First-principles data

r²SCAN run on Ba2YTaO6 (I4/m), (001) surface finished: surface energy per unit area = 1.14 J/m^2
r²SCAN run on Na2Mg3Mo4O16 (111) surface (No. 1) finished: surface energy per unit area = 0.50 J/m^2